First-principles data

Compound	Symmetry	System	Theory	Remark	Result
4-layer GaSe with AbbA CaaC AbbA BaaB stacking	-	sites lettered from the bottom, anions in capitals	optB86b-vdW	not checked against measurements	VBM relative to the vacuum level above -5.407 eV; conduction band minimum relative to the top vacuum level -4.289 eV
V	Im-3m, no. 229	in tension along [111], other stresses relaxed	r2SCAN	-	true tensile stress at 22.5% strain 23.0 GPa; true tensile stress at 25% strain 25.9 GPa
interstitial O near the interface of amorphous Al2O3 on amorphous InGaZnO4	-	4.4 Å into the amorphous InGaZnO4 from interface 1, bonded to 2 O at charge +2, bonded to 2 Ga + 1 Zn at charge -2	HSE06	one site in one model; its depth differs with its charge	spin-only total magnetic moment of the supercell, charge state +1 1 μ_B; minimum bond length at the O atom (O–O bond), charge state +1 1.298 Å; atomic charge of O in the intrinsic atomic orbital basis, charge state +1 -0.22 e; largest Hirshfeld atomic magnetic moment, on O, in charge state +1 0.49 μ_B
a-Si2N2O	-	reaction Si-O + CH3OH → Si-OCH3 + H-O of one molecule with one Si-O bond, at one 1.63 Å bond picked for a low transition state, with the attacked Si bonded to 3 O and 1 N, and the leaving O to 2 Si at an angle of 122° to the bond	PBE0-D3(BJ) on r2SCAN+rVV10 geometries	the same calculation in r2SCAN+rVV10 missed its lab check on reaction energies; a learned potential made the glass; the attacked bond doesn't fully break	reaction energy ΔE referenced to the isolated molecule and the bare glass, negative if favorable -0.54 eV